With WC, we obtain for the (110) Ti₂PtAu surface in P4/mmm, tetragonal (film thickness 6.0 Å) a density of states N(E) averaged over approximately E_F ± 0.2 eV of 1.010 states/eV per atom.
With GGA-PBE, we obtain for a freestanding sheet of IrAsI in P3m1, trigonal (2 ML) a density of states N(E) averaged over approximately E_F ± 0.2 eV of 0.630 states/eV per atom.